Q: What does r2SCAN meta-GGA give for tetragonal Pt5Fe4 (I4/mmm)?
A: The worst-axis ρ_0λ is 13.5 ×10⁻¹⁶ Ω m² and the transport spin polarization P_t is 67 %.

Task: estimate the r2SCAN meta-GGA result for Zr4PN2 (Cmcm).
Answer: worst-axis ρ_0λ 28.8 ×10⁻¹⁶ Ω m²

Task: estimate the r2SCAN meta-GGA result for tetragonal Ru5MgY2Si2 (P4/mbm).
Answer: worst-axis ρ_0λ 21.1 ×10⁻¹⁶ Ω m²

Q: What does r2SCAN meta-GGA give for rhombohedral Pt5CaAs (R-3)?
A: The worst-axis ρ_0λ is 29.4 ×10⁻¹⁶ Ω m².

Q: What does r2SCAN meta-GGA give for orthorhombic InRuLa2 (Amm2)?
A: The worst-axis ρ_0λ is 35.4 ×10⁻¹⁶ Ω m².

Q: What does r2SCAN meta-GGA give for tetragonal InCdAu4Y2 (P4/mmm)?
A: The worst-axis ρ_0λ is 11.6 ×10⁻¹⁶ Ω m².

Q: What does r2SCAN meta-GGA give for orthorhombic Nb3SiB (Cmcm)?
A: The worst-axis ρ_0λ is 27.1 ×10⁻¹⁶ Ω m².

Q: What does r2SCAN+rVV10 give for tetragonal ordered LaSe0.5S0.5 (P4/mmm)?
A: The worst-axis ρ_0λ is 12.2 ×10⁻¹⁶ Ω m².

Q: What does r2SCAN meta-GGA give for tetragonal PtNi4V3 (I4/mmm)?
A: The worst-axis ρ_0λ is 15.6 ×10⁻¹⁶ Ω m².

Q: What does r2SCAN meta-GGA give for tetragonal Sn2CuTi (P4/nmm)?
A: The worst-axis ρ_0λ is 19.1 ×10⁻¹⁶ Ω m².

Q: What does r2SCAN meta-GGA give for monoclinic Sn3Zr4Hf2C3 (C2/c)?
A: The worst-axis ρ_0λ is 25.7 ×10⁻¹⁶ Ω m².

Task: estimate the r2SCAN meta-GGA result for orthorhombic RuScY2 (Pnma).
Answer: worst-axis ρ_0λ 43.3 ×10⁻¹⁶ Ω m²